| formula | space group | system | functional | lowest E_f (antisite pair) [eV] |
|---|---|---|---|---|
| ScMnGe2 | Pbam | - | r²SCAN | 1.75 |
| tetragonal CaNi2Si2 | I4/mmm, tetragonal | elements: metals | r²SCAN | 1.76 |
| monoclinic Li5TiP3 | P21/c, monoclinic | elements: metals | HSE06 | 0.28 |
| orthorhombic Y3ZnSi2 | Pnma, orthorhombic | - | r²SCAN | 0.61 |
| orthorhombic Ho6Ni2Ga | Immm, orthorhombic | - | r²SCAN | 0.39 |
| orthorhombic SrCaCdP2 | Cmc21, orthorhombic | - | r²SCAN | 0.45 |
| Fe3Pd8 | C2/m | - | r²SCAN | 0.19 |
| orthorhombic Fe2Pt3Al | Cmmm, orthorhombic | - | r²SCAN | -0.45 |
| triclinic In5SnSb3Te | P1, triclinic | - | r²SCAN | 0.07 |
| Tm3Mg2Al | P4/mmm | elements: metals | r²SCAN | -0.19 |
| Y3Pd4 | R-3 | - | r²SCAN | 1.85 |
| rhombohedral InSbTe3 | R3m, rhombohedral | - | r2SCAN+rVV10 | -0.09 |